Task: estimate the r²SCAN+SOC + Boltzmann transport with a constant relaxation time result for orthorhombic CuPtAsS2 (space group No. 36) (r2SCAN structure, axes a < c < b) (remark: the same calculation in r2SCAN missed its lab check on Hall coefficients for a constant mean free path; its Fermi surface is small, so slight doping could change this greatly; it has a gap, or nearly one, in some functional, so may be no metal).
Answer: ordinary weak-field Hall coefficient at 295 K (negative if electron-like) (field along a) -519 ×10⁻¹⁰ m³/C, ordinary weak-field Hall coefficient at 295 K (negative if electron-like) (field along b) -213 ×10⁻¹⁰ m³/C, ordinary weak-field Hall coefficient at 295 K (negative if electron-like) (field along c) -147 ×10⁻¹⁰ m³/C and ordinary weak-field Hall coefficient at 295 K (negative if electron-like) (averaged over directions) -293 ×10⁻¹⁰ m³/C